Simulation summary

Calculations on H–I bond scission in HI* to give H* and I* on Si-terminated hexagonal MoSi2(10-11) with harmonic transition-state theory on rev-vdW-DF2 (remark: this method missed its lab check on barriers) yield a log10 of the rate constant of the forward reaction in s⁻¹ at 200 °C of 12.1, a log10 of the rate constant of the forward reaction in s⁻¹ at 300 °C of 12.1, a log10 of the rate constant of the forward reaction in s⁻¹ at 400 °C of 12.1 and a reactive sticking coefficient at 300 °C (log10) of -0.2.
With HSE06 on r2SCAN geometries, we obtain for an O atom (bonded to 2 In, 1 Ga and 1 Zn; 3.27 Å from the defect) at an O vacancy holding one H (charge +1; as H on metal; the missing O was bonded to 4 In; nearest metals In at 1.9 Å, In at 2.3 Å, In at 2.3 Å, In at 2.4 Å and In at 3.8 Å) in amorphous 5:1:6 indium-gallium-zinc oxide (remark: such values missed their lab check; a learned potential made the glass; the sign means little, as η is near 1) a nuclear quadrupole coupling constant C_Q of ¹⁷O of 2.59 MHz.
Calculations on the reaction Ti(N(CH3)2)4(g) + 3/2 [Al(N(CH3)2)3]2(g) → Al3Ti(s) + 13 CH3NCH2(g) + 13/2 H2(g) with r2SCAN+rVV10//rev-vdW-DF2 (remark: this method missed its lab check, putting depositions too far uphill) yield an electronic reaction energy ΔE_r of 22.94 eV, a reaction free energy ΔG(T = 200 °C, p_i = 1 bar for each gas) of 8.25 eV, a reaction free energy ΔG(T = 300 °C, p_i = 1 bar for each gas) of 5.69 eV and a reaction free energy ΔG(T = 400 °C, p_i = 1 bar for each gas) of 3.11 eV.
Calculations on AlHF2(ads) → AlHF(ads) + F(ads) on RhAl(110) with mixed Al/Rh termination with harmonic transition-state theory on RPBE//rev-vdW-DF2 yield a log10 of the rate constant of the forward reaction in s⁻¹ at 200 °C of 1.8, a log10 of the rate constant of the forward reaction in s⁻¹ at 300 °C of 3.8, a log10 of the rate constant of the forward reaction in s⁻¹ at 400 °C of 5.2 and a reactive sticking coefficient at 300 °C (log10) of 0.0.
With r2SCAN+rVV10 on rev-vdW-DF2 geometries, we obtain for an ordered monolayer of the amine C8H19N (R-NH2 → RNH2*, R = octyl) on clean cobalt (0001) surface (4.76 molecules per nm², 1 per cell) (remark: not checked against measurements; uncertain by about 0.2 μB) an adsorption-induced change in the spin magnetic moment of the ferromagnetic slab of 0.0 μB per molecule.
Calculations on the gas-phase reaction Al(CH2CHCH2)I2 → AlHI2 + CH2CCH2 with transition-state theory on r2SCAN-D4//PBE0-D3(BJ) with Lindemann falloff (remark: the same calculation in ωB97M-V missed its lab check on main-group rates; the saddle lies below the separated products) yield a log10 of the rate constant in s⁻¹ at 300 °C in 100 Pa of N2 of -2.9.
With r2SCAN+rVV10, we obtain for zinc blende AlN with Zr on 6.25% of the cation sites and compensating vacancies on 2.08% of the cation sites (stress-free, one quasi-random Al44Zr3N48 cell) a mean Bader net atomic charge on aluminum of 2.49 e, a mean Bader net atomic charge on zirconium of 2.28 e and a mean Bader net atomic charge on nitrogen of -2.42 e.
Calculations on the reaction SiH3(g) + Cl* → SiH3Cl(g) (abstraction by a radical) at a surface Si atom on chlorine-covered silicon (110) surface (1.25 nm² cell) with HSE06-D3(BJ)//r2SCAN+rVV10 with a ωB97M-V cluster correction (remark: r2SCAN+rVV10 missed its lab check on barriers; a barrierless path may exist; includes the strain of a crowded layer) yield an activation energy from the adsorbed state of 0.19 eV, a transition state energy with respect to the isolated reactants of 0.03 eV, a barrier for the back reaction of the adsorbed products of 1.41 eV and an energetic span δE, max(E_j − E_i) with state j after state i, desorption included of 0.33 eV.
Calculations on the gas-phase reaction Zn(hmds)2 → Zn(hmds) + hmds (hmds: bis(trimethylsilyl)amido) with a collision-limit estimate on ωB97M(2)//PBE0-D3(BJ) (remark: not checked against measurements) yield an upper bound on log10(k∞/s⁻¹) at 200 °C of -24.1, an upper bound on log10(k∞/s⁻¹) at 300 °C of -16.1 and an upper bound on log10(k∞/s⁻¹) at 400 °C of -10.6.
With DFT (PBEsol), we obtain for monoclinic (P21/c) Hf0.5Zr0.5O2 with N on 3.12% of the anion sites and compensating vacancies on 1.56% of the O sites (clamped to the polar phase's (001) plane at 0% biaxial strain, in its own lowest orientation, one quasi-random Hf16Zr16O61N2 cell) (remark: not checked against measurements) a shortest pseudocubic lattice parameter of 5.036 angstrom, a b_pc (a_pc ≤ b_pc ≤ c_pc) of 5.238 angstrom and a longest pseudocubic lattice constant of 5.286 angstrom.
With DD-PBE0 on HSE06 geometries, we obtain for interstitial fluorine in zinc-blende Si0.5Ge0.5 (F-43m) (an ordered alloy, charge 0, spin 1/2, about Cs symmetry, nucleus: Si with 4 Ge at 2.38 to 2.40 Å, 5.51 Å from the atom with the most spin, mean of 2 alike) (remark: this charge is never the stable one; the isotropic part lacks core polarization) a ²⁹Si a_iso of -30.1 MHz and an anisotropic ²⁹Si hyperfine constant b (A∥ = a + 2b) of -2.33 MHz.
With detailed balance with unit sticking on optB88-vdW//rev-vdW-DF2, we obtain for SiHI3/Mo5Si3(110) (Si-terminated) (remark: the same calculation in rev-vdW-DF2 missed its lab check on binding energies) a log10 k_des(200 °C) in s⁻¹ of 8.1, a log10 k_des(300 °C) in s⁻¹ of 9.6 and a log10 k_des(400 °C) in s⁻¹ of 10.7.
With LAK on r2SCAN geometries, we obtain for Si-substituted InP (F-43m, 1.56% Si occupancy on the In site, 3.1×10²⁰ cm⁻³) (periodic array of neutral dopants, at the undoped r2SCAN+rVV10 lattice, no spin-orbit coupling) (remark: not checked against measurements) a doping-induced shift of the lowest level of the split conduction band edge of -0.093 eV, an unfolded spectral weight of the lowest component of the split conduction band minimum of 90 %, a doping-induced shift of the second-lowest level of the split conduction band edge of 0.436 eV and an unfolding weight of the second CBM sublevel in order of increasing energy of 8 %.
Calculations on SiF3CH3(a) → CH3(a) + SiF3(a), NiSi(111), Ni/Si termination with rev-vdW-DF2 yield a length of the breaking C-Si bond in the transition state of 2.08 angstrom, a ν_imag of the transition state (magnitude, slab frozen) of 208 cm^-1, a q_Bader(ads) at the TS of -0.31 e and a zero-point energy correction to the forward activation energy of -0.04 eV.
With ωB97M-V//ωB97X-D3(BJ), we obtain for the gas-phase dissociation Mo(NMe2)4 → Mo(NMe2)3 + NMe2 (remark: not checked against measurements) an energy required to break the bond at T = 0 K of 2.96 eV.
With r2SCAN+rVV10, we obtain for monolayer MoS2 on a polar monolayer of α-In2Se3 (√7×√7 on 2×2 cells, rotated by 19°, the polar layer strained to fit, as the polar layer's dipole switches from away from MoS2 to toward it) (remark: not checked against measurements) a ΔE/A of 0.93 meV/Å², a Δ[φ(vacuum above) − φ(vacuum below)] of 2.416 V, a shift of the MoS2 conduction band minimum relative to that of the polar layer of -1.126 eV and a shift in mean atomic-site electrostatic potential of MoS2 with respect to that of the polar layer of 1.158 V.
Calculations on titanium replacing silicon in beta-silicon nitride (P6_3/m) (neutral, 1e20 defects/cm³) with HSE06 (partly with r2SCAN force constants) + T-matrix and Boltzmann transport (remark: the same calculation in r2SCAN missed its lab check; this method makes the pure crystal's conductivity far too high) yield an average defect scattering rate of 2 THz phonons from mass contrast alone of 0.067 ns⁻¹, an average defect scattering rate of 3 THz phonons from mass contrast alone of 0.50 ns⁻¹, an average defect scattering rate of 4 THz phonons from mass contrast alone of 1.4 ns⁻¹, an average defect scattering rate of 6 THz phonons from mass contrast alone of 12 ns⁻¹, an average defect scattering rate of 8 THz phonons from mass contrast alone of 27 ns⁻¹ and an average defect scattering rate of 12 THz phonons from mass contrast alone of 23 ns⁻¹.
With HSE06 ΔSCF, we obtain for a Si atom (bonded to 1 O at 1.64 Å and 3 Si at 2.40 to 2.58 Å; 1.3 Å from the defect's centre; 0.6 Å into the Si from the interface) at an O vacancy (charge 0; 0.3 Å into the Si from the interface) in a stack of SiO2 on Si(001) (remark: atoms' shifts narrowly missed their lab check; one small model of the interface; the frozen core made Si's shifts 12% too large in test molecules) a Si 2p CLS vs. the average BE inside defect-free Si of 1.18 eV.
With HSE06 on r2SCAN geometries, we obtain for an O atom (bonded to 1 In and 2 Ga; 3.51 Å from the defect) at an O vacancy (charge 0; the missing O was bonded to 2 In and 2 Zn; nearest metals In at 1.4 Å, Zn at 1.8 Å, In at 2.4 Å, Zn at 2.8 Å and In at 3.8 Å) in InGaZnO4 with an amorphous structure (remark: such values missed their lab check; a learned potential made the glass) a nuclear quadrupole coupling constant C_Q of ¹⁷O of 5.63 MHz.
Calculations on gaseous Sn(dmamp)2 (name: bis(1-dimethylamino-2-methyl-2-propoxo)tin) with r2SCAN-D4//ωB97X-D3(BJ) (remark: not checked against measurements) yield a vertical ionisation energy (VIE) of 6.76 eV and an adiabatic ionisation potential (AIP) of 6.49 eV.
Calculations on the reaction C2H5O* + H2O → EtOH + OH* at a full inhibitor layer of ethanol (bound by EtOH + OH* → C2H5O* + H2O; 5.4 per nm²) on amorphous Al2O3 with 7.2 OH/nm² (1.11 nm² cell, gas at 10 Pa) with transition-state theory on optB88-vdW//r2SCAN+rVV10 (remark: r2SCAN+rVV10 missed its lab check on layers' densities and losses; one patch of a glass that a learned potential made; the reference surface relaxed to a lower form; the slab has a lower form) yield an Arrhenius activation energy of the reaction from the adsorbed state at 250 °C of 0.78 eV, a lg(k/s⁻¹) for the reaction starting from the adsorbed state, 250 °C of 4.8, a common logarithm of the rate coefficient for the reverse process (per second) at 250 °C of 12.4 and a log10 γ (γ = reaction probability per collision) at 250 °C of -4.3.
Calculations on a freestanding 3.03-nm-thick (110)-oriented thin film of Al3Sc (scandium trialuminide) (Pm-3m) (21 atomic layers, both faces Al-terminated) with RPBE on rescaled r2SCAN geometries (remark: not checked against measurements) yield an energy ΔE above the bulk crystal at T = 0 K with Al metal as the reservoir for atoms in excess of stoichiometry of 0.082 eV per atom and a nominal-area surface energy γ (0 K, excess atoms at the chemical potential of bulk Al metal) of 1.14 J/m2.
With HSE06-D3(BJ)//r2SCAN+rVV10 with a ωB97M-V cluster correction, we obtain for the reaction O-SiH2(NHtBu)* + H → O-SiH(NHtBu)* + H2 (hydrogen abstraction by a radical; following O-H* + SiH2(NHtBu)2 → O-SiH2(NHtBu)* + tBuNH2; the grafted Si is bonded to one O of the surface) on hydroxylated α-cristobalite SiO2(101) (single silanols, 4.9 OH/nm²) (1.63 nm² cell) (remark: not checked against measurements) an overall reaction energy ΔE (isolated reactants → isolated products) of -0.46 eV, a reaction energy from isolated reactants to adsorbed products (before desorption) of -0.52 eV and a desorption energy of the gas-phase product of 0.06 eV.
Calculations on perovskite-type SrHfO3 co-doped on the Hf sublattice with 1 Al and 1 Nb per 8 formula units (lowest arrangement found, stress-free, space group P-1) with HSE06 on r2SCAN+rVV10 geometries (remark: not checked against measurements) yield a theoretical electronic band gap of 4.44 eV.